First-principles data

amorphous In-Ga-Zn-O (In:Ga:Zn = 2:1:1), In atom (neighbours O at 2.05, 2.13, 2.19, 2.24 and 2.36 Å; H at 1.91 Å; nearest metal Ga at 3.06 Å; 1.91 Å from the defect) at an O vacancy holding two H (charge 0; as two H on metals; the missing O was bonded to 3 In and 1 Zn; nearest metals In at 2.0 Å, In at 2.2 Å, In at 2.3 Å, Zn at 3.1 Å and Ga at 3.6 Å) by r²SCAN (remark: not checked against measurements; a learned potential made the glass; with the core hole its sign may differ) → initial-state In 1s binding-energy shift (relative to its element's mean in the defect-free film) 0.41 eV, initial-state In 1s binding-energy shift (relative to the same atom without the defect) 0.45 eV
InGaZnO₄ with an amorphous structure, In atom (bonded to 5 O; 2.71 Å from the defect) at interstitial H (charge -1; as H on metal; nearest metals Ga at 1.6 Å, In at 2.1 Å, In at 2.7 Å, Zn at 3.3 Å and In at 3.4 Å) by r²SCAN (remark: not checked against measurements; a learned potential made the glass; usually not the lowest form at this charge; without the cell's charged background, about 0.2 eV higher per unit of positive charge; with the core hole its sign may differ) → initial-state In 1s binding-energy shift (relative to its element's mean in the defect-free film) 0.27 eV, initial-state In 1s binding-energy shift (relative to the same atom without the defect) 0.10 eV
non-crystalline In-Zn oxide of metal composition In:Zn = 1:1, In atom (bonded to 5 O and 1 H; to 5 O without the defect; 2.35 Å from the defect) at an O vacancy holding two H (charge +2; as one H on metal and a hydroxyl; the missing O was bonded to 4 In; nearest metals In at 1.9 Å, In at 2.2 Å, In at 2.3 Å, In at 2.3 Å and Zn at 3.5 Å) by r²SCAN (remark: not checked against measurements; a learned potential made the glass; without the cell's charged background, about 0.2 eV higher per unit of positive charge; with the core hole its sign may differ) → initial-state In 1s binding-energy shift (relative to its element's mean in the defect-free film) 0.11 eV, initial-state In 1s binding-energy shift (relative to the same atom without the defect) 0.31 eV
In₂O₃ with an amorphous structure, In atom (bonded to 5 O; 3.95 Å from the defect) at an O vacancy holding one H (charge +1; as H on metal; the missing O was bonded to 3 In; nearest metals In at 2.1 Å, In at 2.3 Å, In at 3.1 Å, In at 3.7 Å and In at 3.9 Å) by r²SCAN (remark: not checked against measurements; a learned potential made the glass; includes a lasting rearrangement of the glass; without the cell's charged background, about 0.2 eV higher per unit of positive charge; with the core hole its sign may differ) → initial-state In 1s binding-energy shift (relative to its element's mean in the defect-free film) 0.32 eV, initial-state In 1s binding-energy shift (relative to the same atom without the defect) 0.07 eV